DFT-LDA run on In2AlF6 [C2/m] finished: DOS within ~0.2 eV of E_F = 0.060 states/eV per atom
r2SCAN meta-GGA run on LiTl4F5 [I4/m], S substituting for F (2-fold site), 1 in 15 finished: total magnetization of the cell = 1 μB, maximum atom-resolved spin moment = 0.307 μB